r2SCAN run on non-crystalline In-Ga oxide of metal composition In:Ga = 3:1, 11 non-hydroxyl O atoms (those within 4 Å of the defect) at interstitial H (charge -1; as a hydroxyl; nearest metals In at 2.6 Å, In at 2.6 Å, In at 2.7 Å, In at 2.7 Å and In at 3.1 Å) (remark: not checked against measurements; a learned potential made the glass; metals trap two of the electrons, and in HSE06 such forms are almost never as stable as charge +1; includes a lasting rearrangement of the glass; without the cell's charged background, about 0.2 eV higher per unit of positive charge) finished: average initial-state O 1s core-level binding energy shift relative to the same atoms in the defect-free structure = -0.02 eV